First-principles data

bare Cu(111) versus amorphous Ta2O5 with 4.7 OH per nm², initial uptake of tetrakis(tert-butoxo)hafnium with no inhibitor, precursor at 10 Pa by transition-state theory on rev-vdW-DF2//r²SCAN+rVV10 (no better than guessing on published processes) (remark: this method missed its lab check on sticking probabilities; first steps on ideal surfaces, not a film's selectivity; one patch of a glass that a learned potential made; the limits are for a further step that takes 1 s or no time; the slab has a lower form; this approach missed its lab check on selectivity; uptake on Ta2O5 may be too high) → lower limit of log10 of the uptake-rate ratio Cu(111)/Ta<sub>2</sub>O<sub>5</sub> at 250 °C -7.8, lower limit of log10 of the uptake-rate ratio Cu(111)/Ta<sub>2</sub>O<sub>5</sub> at 350 °C -9.7, orders of magnitude by which uptake on Cu(111) is faster than on Ta<sub>2</sub>O<sub>5</sub> at 250 °C, upper limit -4.9, orders of magnitude by which uptake on Cu(111) is faster than on Ta<sub>2</sub>O<sub>5</sub> at 350 °C, upper limit -5.4